Calculated properties

DFT (r2SCAN) gives a neutral Zn vacancy (site 3 of 5) in MgZn5S2Se4 [Cm] (24-atom cell) an average outward breathing displacement of the defect's nearest neighbours of 0.041 Å and a maximum host-atom displacement Δr$_{max}$ of 0.139 Å.

DFT (r2SCAN) gives a neutral vacant Ti site in tetragonal Al1 Mn2 Ti1 [P4/mmm] (calculated in a cell of 32 atoms) (remark: doubtful) an average outward breathing displacement of the defect's nearest neighbours of -0.082 Å and a maximum host-atom displacement Δr$_{max}$ of 0.083 Å.

DFT (r2SCAN) predicts that a neutral Te-on-Y antisite defect (next to 3 Se and 3 Te) in rhombohedral P1 Se3 Te4 Y8 [R$\bar{3}$m] (calculated in a cell of 32 atoms) has an average outward breathing displacement of the defect's nearest neighbours of 0.304 Å and a maximum host-atom displacement Δr$_{max}$ of 0.674 Å.

DFT (r2SCAN) gives a neutral vacant Si site (site 4 of 6) in triclinic Ge2 Si3 Sn1 [P1] (calculated in a cell of 48 atoms) (remark: doubtful: a label or description may not fit the structure that was computed) an average outward breathing displacement of the defect's nearest neighbours of -0.577 Å.